Relaxed structures from a DFT study of the aqueous oxidation of the Ge-H bond of Ge(SiH3)3-H (a cluster model of SiGe) by H2O2 with F⁻; 3 further explicit waters, its parts already together, one-step oxidation

They can include metastable forms and fragments. Learned potentials proposed many of the starting structures.

The reactants' complex (1 F, 1 Ge, 18 H, 5 O and 3 Si atoms, charge -1, singlet), relaxed in B3LYP-D4 in a continuum of water:
28
pbc="F F F"
Si 2.21 0.703 -2.737
Ge 0.284 0.399 -1.352
Si -1.232 -1.13 -2.39
Si -0.78 2.503 -0.963
H 0.738 -0.194 -0.005
O -0.643 1.343 2.473
O -0.334 0.601 3.676
F 1.096 -1.3 2.795
O 3.19 -0.343 1.566
O -0.713 -2.43 1.344
O -2.472 -0.362 1.458
H 2.878 -0.598 -3.007
H 1.809 1.302 -4.037
H 3.192 1.609 -2.085
H -1.566 -0.657 -3.759
H -0.629 -2.485 -2.493
H -2.493 -1.231 -1.609
H -1.115 3.134 -2.267
H -2.036 2.334 -0.19
H 0.122 3.42 -0.218
H 0.016 -2.039 1.911
H 0.264 -0.142 3.338
H 2.385 -0.711 2.024
H 2.849 0.001 0.728
H -1.015 -3.216 1.821
H -1.89 -1.16 1.361
H -1.362 0.788 2.06
H -2.752 -0.138 0.558

The products' complex (1 F, 1 Ge, 18 H, 5 O and 3 Si atoms, charge -1, singlet), relaxed in B3LYP-D4 in a continuum of water:
28
pbc="F F F"
Si -0.925 2.438 1.06
Ge -0.577 0.062 0.991
Si -2.606 -1.194 1.197
Si 1.156 -0.673 2.484
H -1.122 0.344 -1.892
O -1.645 0.847 -2.569
O -0.036 -0.359 -0.728
F 2.133 0.835 -1.32
O 3.368 -1.429 -0.747
O 0.895 -2.918 -0.849
O 0.66 2.587 -2.635
H -1.409 2.817 2.413
H -1.941 2.837 0.052
H 0.346 3.154 0.782
H -2.324 -2.643 1.029
H -3.572 -0.765 0.152
H -3.204 -0.966 2.537
H 0.728 -0.41 3.883
H 1.395 -2.129 2.316
H 2.416 0.064 2.217
H -2.365 1.256 -2.065
H 0.825 0.119 -0.956
H 2.955 -0.554 -0.964
H 2.608 -2.046 -0.752
H 0.474 -2.021 -0.816
H 0.694 -3.313 0.013
H -0.185 2.097 -2.685
H 1.259 1.964 -2.148
